formula & functional & self-diffusion activation energy in the solute-covered boundary [eV] \\
\hline
polycrystalline Al containing 1% Y (grain size 200 nm, Σ5(310) boundaries) & PBE saddle and defect formation energies & 1.05 \\
Al with 0.08% Y, 200 nm grains and Σ5(310) boundaries & PBE saddle and defect formation energies & 1.05 \\